crystal; system; method; remark; result
HF₂⁻-induced splitting of SiH(SiH₃)₂-GeH₃ (SiGe model cluster) at its Si–Ge bond under aqueous conditions; associative pathway, 3 additional explicit waters, etchant concentration 1 mol/L; ωB97M-V/SMD//B3LYP-D4; "this method missed its lab check; a lower path may exist; ωB97M-V's barriers for Ge and SiGe are far above those from measured etch rates"; "Gibbs free energy barrier at 25 °C (largest rise from the reactants or any preceding minimum) 111.6 kJ mol⁻¹; log10 of the per-bond transition state theory rate in s⁻¹ at 25 °C in 1 M etchant -6.8; log_10 of the per-bond second-order Eyring rate constant (M⁻¹ s⁻¹) at 25 °C in the dilute limit -6.8"
reaction of HCl with the zirconium silicate model compound Zr(OH)₃-OSi(OH)₃ to break the Zr–O bond under aqueous conditions; extra explicit H2O: 3, etchant: 1 mol/L, preassociated, pathway: metal binds incoming ligand first; LC-ωPBE-D3(BJ)/SMD//B3LYP-D4; "this method missed its lab check; the vibrations don't confirm a saddle; the metal has fewer neighbors than in many solids, so may react far more easily than its film; the metal may hold too few waters; ωB97M-V's barriers on metals are below measured ones; forms with a further bridge, which can be much lower, were left out"; "Gibbs free energy barrier at 25 °C (largest rise from the reactants or any preceding minimum) 67.6 kJ mol⁻¹; log10 k (Eyring, per bond, k in s⁻¹, 25 °C, 1 M preassociated etchant) 0.9"
Si-Si bond oxidation by peracetic acid in water (Si cluster model Si(SiH₃)₂(OH)-SiH₃); stepwise oxidation mechanism, 3 additional explicit waters, etchant concentration 1 mol/L; ωB97M-V/SMD//B3LYP-D4; this method missed its lab check; "Gibbs free energy barrier at 25 °C (largest rise from the reactants or any preceding minimum) 87.3 kJ mol⁻¹; log10 of the per-bond transition state theory rate in s⁻¹ at 25 °C in 1 M etchant -2.5; log_10 of the per-bond second-order Eyring rate constant (M⁻¹ s⁻¹) at 25 °C in the dilute limit -2.5"
water-induced Si–Ge bond scission in aqueous SiH(GeH₃)₂-GeH₃ (a molecular model of SiGe); alternative direct route with no adduct rather than the lowest route found, in neat water with 3 additional explicit waters; PBE0-D3(BJ)/SMD//B3LYP-D4; "this method missed its lab check; rough, as a constrained structure stands in for a saddle; ωB97M-V's barriers for Ge and SiGe are far above those from measured etch rates"; Gibbs free energy barrier at 25 °C (largest rise from the reactants or any preceding minimum) 135.1 kJ mol⁻¹
water-induced Si–Si bond scission in the Si(OH)₃-SiH₃ cluster model of silicon in aqueous solution; no further explicit waters, etchant at 1 mol/L, direct path with no adduct; LC-ωPBE-D3(BJ)/SMD//B3LYP-D4; this method missed its lab check; "Gibbs free energy barrier at 25 °C (largest rise from the reactants or any preceding minimum) 163.8 kJ mol⁻¹; base-10 logarithm of the per-bond Eyring rate (s⁻¹) in neat water at 25 °C -15.9"
aq. H₂O₂ oxidation of GeF₃-SnH₃ (Ge-Sn bond, GeSn cluster model); stepwise oxidation mechanism, 3 additional explicit waters, etchant concentration 1 mol/L; r²SCAN-D4/SMD//B3LYP-D4; this method missed its lab check; "Gibbs free energy of activation ΔG‡ at 25 °C for the greatest climb from the reactants or any previously reached minimum (whether or not on the path) 71.0 kJ mol⁻¹; log10 of the per-bond transition state theory rate in s⁻¹ at 25 °C in 1 M etchant 0.4"
aqueous cleavage of the Si-N bond of Si(NH2)2-NH in the ring Si(NH2)2NH(SiH2NH)2 (a cluster model of silicon nitride) by F⁻; associative pathway, 3 additional explicit waters, etchant concentration 1 mol/L; ωB97M-V/C-PCM//B3LYP-D4; "this method missed its lab check; ωB97M-V's Si-N barriers are far below those from measured etch rates"; "Gibbs free energy barrier at 25 °C (largest rise from the reactants or any preceding minimum) 83.4 kJ mol⁻¹; log10 of the per-bond transition state theory rate in s⁻¹ at 25 °C in 1 M etchant -1.8"
solution-phase oxidation by HO₂⁻ of the Si–Si linkage in Si(SiH₃)₂(OH)–SiH₃ (a cluster mimicking silicon, with water as solvent); stepwise oxidation mechanism, 2 additional explicit waters, etchant concentration 1 mol/L; DLPNO-CCSD(T)/CBS//B3LYP-D4 plus ωB97M-V/SMD solvation; this method missed its lab check; "Gibbs free energy barrier at 25 °C (largest rise from the reactants or any preceding minimum) 27.9 kJ mol⁻¹; log10 of the per-bond transition state theory rate in s⁻¹ at 25 °C in 1 M etchant 7.9"
oxidative attack of HO₂⁻ on the Ge–H bond of the germanium model cluster Ge(GeH₃)F₂-H in water; stepwise oxidation mechanism, 3 additional explicit waters, etchant concentration 1 mol/L; ωB97M-V/SMD//B3LYP-D4; "this method missed its lab check; probably too high, as this functional overestimates saddles with a long O-O bond; ωB97M-V's barriers for Ge and SiGe are far above those from measured etch rates"; "Gibbs free energy of activation ΔG‡ at 25 °C for the greatest climb from the reactants or any previously reached minimum (whether or not on the path) 124.8 kJ mol⁻¹; log10 of the per-bond transition state theory rate in s⁻¹ at 25 °C in 1 M etchant -9.1; log_10 of the per-bond second-order Eyring rate constant (M⁻¹ s⁻¹) at 25 °C in the dilute limit -2.2"
the aqueous cleavage of the Si-C bond of Si(CH2SiH3)2(OH)-CH2SiH3 (a cluster model of SiC or SiCO) by OH⁻; 3 further explicit waters, etchant at 1 mol/L, associative path; r²SCAN-D4/SMD//B3LYP-D4; this method missed its lab check; "Gibbs free energy barrier at 25 °C (largest rise from the reactants or any preceding minimum) 124.5 kJ mol⁻¹; log10 of the per-bond transition state theory rate in s⁻¹ at 25 °C in 1 M etchant -9.0"
reaction of HF with the aluminum silicate model compound Al(OH)₂(H₂O)-OSi(OH)₃ to break the Al–O bond under aqueous conditions; 1 M etchant, 3 more waters treated explicitly, bond from the metal to the incoming group forms first; ωB97M-V/SMD//B3LYP-D4; "this method missed its lab check; the metal has fewer neighbors than in many solids, so may react far more easily than its film; the metal may hold too few waters; ωB97M-V's barriers on metals are below measured ones; forms with a further bridge, which can be much lower, were left out"; "Gibbs free energy barrier at 25 °C (largest rise from the reactants or any preceding minimum) 41.6 kJ mol⁻¹; log10 of the per-bond transition state theory rate in s⁻¹ at 25 °C in 1 M etchant 5.5"
aqueous SiH(SiH₃)₂-H + HF₂⁻ reaction (Si-H cleavage, Si cluster model); associative pathway, 2 additional explicit waters, etchant concentration 1 mol/L; DLPNO-CCSD(T)/CBS//B3LYP-D4 plus ωB97M-V/SMD solvation; this method missed its lab check; "Gibbs free energy barrier at 25 °C (largest rise from the reactants or any preceding minimum) 88.4 kJ mol⁻¹; log10 of the per-bond transition state theory rate in s⁻¹ at 25 °C in 1 M etchant -2.7"
H₂F₃⁻-induced splitting of Si(OH)₃-OSiH₃ (SiO₂ model cluster) at its Si–O bond under aqueous conditions; 3 additional explicit water molecules, 1 M etchant, associative pathway, not the lowest path found; PBE0-D3(BJ)/SMD//B3LYP-D4; this method missed its lab check; Gibbs free energy barrier at 25 °C (largest rise from the reactants or any preceding minimum) 52.2 kJ mol⁻¹
the aqueous cleavage of the Zr-O bond of Zr(OH)3-OZr(OH)3 (a cluster model of ZrO2) by H2O2 (keeping its O-O bond); 3 further explicit waters, etchant at 1 mol/L, an alternative to the lowest path found, a path on which the metal first binds the new group; ωB97M-V/SMD//B3LYP-D4; "this method missed its lab check; the metal has fewer neighbors than in many solids, so may react far more easily than its film; the metal may hold too few waters; ωB97M-V's barriers on metals are below measured ones; forms with a further bridge, which can be much lower, were left out"; Gibbs free energy barrier at 25 °C (largest rise from the reactants or any preceding minimum) 72.2 kJ mol⁻¹
F⁻-induced Si–N bond scission in Si(NHSiH₃)₂(NH₂)-NHSiH₃ (a cluster representing silicon nitride) in water; associative pathway, 3 additional explicit waters, etchant concentration 1 mol/L; ωB97M-V/SMD//B3LYP-D4; "this method missed its lab check; ωB97M-V's Si-N barriers are far below those from measured etch rates"; "Gibbs free energy barrier at 25 °C (largest rise from the reactants or any preceding minimum) 77.3 kJ mol⁻¹; log10 of the per-bond transition state theory rate in s⁻¹ at 25 °C in 1 M etchant -0.7; log_10 of the per-bond second-order Eyring rate constant (M⁻¹ s⁻¹) at 25 °C in the dilute limit -0.7"
Si–N bond cleavage in Si(CH₃)(NH₂)₂-NHSiH₃ (a cluster model of SiCN) by HF together with H₃O⁺ in aqueous solution; 3 additional explicit water molecules, 1 M preassociated etchant, alternative associative pathway, not the lowest path found; LC-ωPBE-D3(BJ)/SMD//B3LYP-D4; "this method missed its lab check; ωB97M-V's Si-N barriers are far below those from measured etch rates"; Gibbs free energy barrier at 25 °C (largest rise from the reactants or any preceding minimum) 35.6 kJ mol⁻¹
water-induced Si–C bond scission in aqueous Si(NH₂)₃-CH₂SiH₃ (a molecular model of SiCN); neat H₂O, associative path, 3 added explicit H₂O; PBE0-D3(BJ)/SMD//B3LYP-D4; "this method missed its lab check; probably overstates the barrier, as another protonated group would leave first"; "Gibbs free energy of activation ΔG‡ at 25 °C for the greatest climb from the reactants or any previously reached minimum (whether or not on the path) 130.5 kJ mol⁻¹; base-10 logarithm of the per-bond Eyring rate (s⁻¹) in neat water at 25 °C -10.1"
Si-O hydrolysis step in acidic wet etching of SiO₂ (modeled by the SiF₃-OSi(OSiH₃)₃ cluster) with aqueous H₃O⁺; associative pathway, 3 additional explicit waters, etchant concentration 1 mol/L; PBE0-D3(BJ)/SMD//B3LYP-D4; "this method missed its lab check; probably too high, as the hydronium must stay beside the bond"; "Gibbs free energy barrier at 25 °C (largest rise from the reactants or any preceding minimum) 67.9 kJ mol⁻¹; log10 of the per-bond transition state theory rate in s⁻¹ at 25 °C in 1 M etchant 0.9"
aqueous cleavage of the Ge-S bond of Ge(OH)3-SGeH3 (a cluster model of sulfur-passivated germanium) by H2O2 (keeping its O-O bond); 3 additional explicit water molecules, 1 M etchant, associative pathway, not the lowest path found; ωB97M-V/SMD//B3LYP-D4; this method missed its lab check; Gibbs free energy barrier at 25 °C (largest rise from the reactants or any preceding minimum) 107.4 kJ mol⁻¹
the aqueous cleavage of the In-O bond of In(OH)2(H2O)-OZn(OH)(H2O)2 (a cluster model of an oxide of In, Ga, Zn or Sn, such as IGZO or ITO) by oxalic acid; 3 further explicit waters, etchant at 1 mol/L, a path on which the metal first binds the new group; ωB97M-V/SMD//B3LYP-D4; "this method missed its lab check; the metal has fewer neighbors than in many solids, so may react far more easily than its film; the metal may hold too few waters; ωB97M-V's barriers on metals are below measured ones; forms with a further bridge, which can be much lower, were left out"; "Gibbs free energy barrier at 25 °C (largest rise from the reactants or any preceding minimum) 43.6 kJ mol⁻¹; log10 of the per-bond transition state theory rate in s⁻¹ at 25 °C in 1 M etchant 5.2"
solution-phase oxidation by HO₂⁻ of the Si–Si linkage in SiH₂(SiH₃)–SiH₃ (a cluster mimicking silicon, with water as solvent); with 3 more explicit water molecules and 1 mol dm⁻³ etchant, oxidation in more than one step, not the most favourable route found; ωB97M-V/C-PCM//B3LYP-D4; this method missed its lab check; Gibbs free energy barrier at 25 °C (largest rise from the reactants or any preceding minimum) 54.8 kJ mol⁻¹
OH⁻ attack on SiCl₂(OH)-Cl in water leading to Si–Cl cleavage; 3 additional explicit water molecules, 1 M etchant, direct pathway without an adduct, not the lowest path found; DLPNO-CCSD(T)/CBS//B3LYP-D4 plus ωB97M-V/SMD solvation; this method missed its lab check; Gibbs free energy barrier at 25 °C (largest rise from the reactants or any preceding minimum) 78.6 kJ mol⁻¹
aqueous cleavage of the In-O bond of In(OH)2(H2O)-OZn(OH)(H2O)2 (a cluster model of an oxide of In, Ga, Zn or Sn, such as IGZO or ITO) by F⁻; 1 M etchant, 3 more waters treated explicitly, bond from the metal to the incoming group forms first; ωB97M-V/SMD//B3LYP-D4; "this method missed its lab check; the metal has fewer neighbors than in many solids, so may react far more easily than its film; the metal may hold too few waters; ωB97M-V's barriers on metals are below measured ones; forms with a further bridge, which can be much lower, were left out"; "Gibbs free energy barrier at 25 °C (largest rise from the reactants or any preceding minimum) 37.8 kJ mol⁻¹; log10 of the per-bond transition state theory rate in s⁻¹ at 25 °C in 1 M etchant 6.2"
rupture of the Si–N linkage upon HF₂⁻ attack on Si(NH₂)₂F–NHSiH₃ (a molecular model of silicon nitride) in aqueous media; associative pathway, 3 additional explicit waters, etchant concentration 1 mol/L; PBE0-D3(BJ)/SMD//B3LYP-D4; "this method missed its lab check; probably overstates the barrier, as another protonated group would leave first; another path, with a much lower barrier, may be taken instead; ωB97M-V's Si-N barriers are far below those from measured etch rates"; "Gibbs free energy barrier at 25 °C (largest rise from the reactants or any preceding minimum) 59.3 kJ mol⁻¹; log10 of the per-bond transition state theory rate in s⁻¹ at 25 °C in 1 M etchant 2.4"
wet-etch reaction in which aqueous HF cleaves the Si-O bond of SiF₃-OPO(OH)₂ (a molecular model of phosphosilicate glass); associative pathway, 3 additional explicit waters, etchant concentration 1 mol/L; ωB97M-V/SMD//B3LYP-D4; this method missed its lab check; "Gibbs free energy barrier at 25 °C (largest rise from the reactants or any preceding minimum) 39.5 kJ mol⁻¹; log10 of the per-bond transition state theory rate in s⁻¹ at 25 °C in 1 M etchant 5.9"
the aqueous cleavage of the Si-N bond of Si(NH2)2(OH)-N(SiH3)2 (a cluster model of silicon nitride) by acid hydrolysis with H3O⁺; 3 further explicit waters, etchant at 1 mol/L, an alternative to the lowest path found, associative path; ωB97M-V/SMD//B3LYP-D4; "this method missed its lab check; ωB97M-V's Si-N barriers are far below those from measured etch rates"; Gibbs free energy barrier at 25 °C (largest rise from the reactants or any preceding minimum) 83.1 kJ mol⁻¹
Si-N bond breaking by H2O (HF-assisted, aqueous, Si3N4 cluster model Si(NHSiH₃)₃-NH₂); associative pathway, 3 additional explicit waters, etchant concentration 1 mol/L; ωB97M-V/C-PCM//B3LYP-D4; "this method missed its lab check; ωB97M-V's Si-N barriers are far below those from measured etch rates"; "Gibbs free energy of activation ΔG‡ at 25 °C for the greatest climb from the reactants or any previously reached minimum (whether or not on the path) 79.0 kJ mol⁻¹; log10 of the per-bond transition state theory rate in s⁻¹ at 25 °C in 1 M etchant -1.1"
Si-Si bond oxidation by peracetic acid in water (Si cluster model SiF₃-SiH₃); stepwise oxidation mechanism, 3 additional explicit waters, etchant concentration 1 mol/L; ωB97M-V/SMD//B3LYP-D4; this method missed its lab check; "Gibbs free energy barrier at 25 °C (largest rise from the reactants or any preceding minimum) 52.5 kJ mol⁻¹; log10 of the per-bond transition state theory rate in s⁻¹ at 25 °C in 1 M etchant 3.6; log_10 of the per-bond second-order Eyring rate constant (M⁻¹ s⁻¹) at 25 °C in the dilute limit 3.6"
the aqueous cleavage of the Si-O bond of Si(OH)-O at a corner of the prism Si6O9, on the edge between its two triangles, whose other corners bear H (a cluster model of SiO2) by HF; 3 further explicit waters, etchant at 1 mol/L, an alternative to the lowest path found, associative path; LC-ωPBE-D3(BJ)/SMD//B3LYP-D4; this method missed its lab check; Gibbs free energy barrier at 25 °C (largest rise from the reactants or any preceding minimum) 62.1 kJ mol⁻¹
reaction of HCl with the hafnium silicate model compound Hf(OH)₃-OSi(OH)₃ to break the Hf–O bond under aqueous conditions; extra explicit H2O: 3, etchant: 1 mol/L, preassociated, pathway: metal binds incoming ligand first; ωB97M-V/SMD//B3LYP-D4; "this method missed its lab check; rough, as its top isn't a saddle; the metal has fewer neighbors than in many solids, so may react far more easily than its film; the metal may hold too few waters; ωB97M-V's barriers on metals are below measured ones; forms with a further bridge, which can be much lower, were left out"; "Gibbs free energy barrier at 25 °C (largest rise from the reactants or any preceding minimum) 75.3 kJ mol⁻¹; log10 k (Eyring, per bond, k in s⁻¹, 25 °C, 1 M preassociated etchant) -0.4"
Si–O bond cleavage in SiF₃-OSiF₃ (a cluster model of SiO₂) by HF together with H₃O⁺ in aqueous solution; 3 additional explicit water molecules, 1 M preassociated etchant, alternative associative pathway, not the lowest path found; PBE0-D3(BJ)/SMD//B3LYP-D4; this method missed its lab check; Gibbs free energy barrier at 25 °C (largest rise from the reactants or any preceding minimum) 51.3 kJ mol⁻¹
cleavage of the In–O bond by the oxygen atom of NH₂OH in an In(OH)₂(H₂O)-OIn(OH)₂(H₂O) cluster representing In₂O₃ in water; extra explicit H2O: 3, etchant: 1 mol/L, path: alternative to lowest found, mechanism: metal binds incoming group first; ωB97M-V/C-PCM//B3LYP-D4; "this method missed its lab check; the metal has fewer neighbors than in many solids, so may react far more easily than its film; the metal may hold too few waters; ωB97M-V's barriers on metals are below measured ones; forms with a further bridge, which can be much lower, were left out"; Gibbs free energy barrier at 25 °C (largest rise from the reactants or any preceding minimum) 64.5 kJ mol⁻¹